When an isolated pair of neutral Fe and Sn atoms (lowest electronic state found, spin-unrestricted) is calculated with scalar-relativistic r²SCAN, the mean-square total spin ⟨S²⟩ at a distance of 1.3 Å is 0.17, the mean-square total spin ⟨S²⟩ at a distance of 1.4 Å is 2.28, the mean-square total spin ⟨S²⟩ at a distance of 1.5 Å is 2.29, the mean-square total spin ⟨S²⟩ at a distance of 1.6 Å is 2.37, the mean-square total spin ⟨S²⟩ at a distance of 1.8 Å is 2.58 and the mean-square total spin ⟨S²⟩ at a distance of 2 Å is 2.91. We ran r2SCAN on the recoil ejection of Cl from the surface of hydrogen-terminated Si0.5Ge0.5 (100)-(2×1) with singly capped dimer atoms, modified by adding 4.9 × 10¹⁴ cm⁻² of HCl (outermost Cl coordinated to 1 Si of the surface, kicked straight out along the normal, lateral cell area 1.22 nm², 0 K) (remark: Bader's method divides the host's own bonds unreliably) and found that its mean Bader charge ⟨q_Si⟩ of its bonding partners before the recoil is 2.17 e.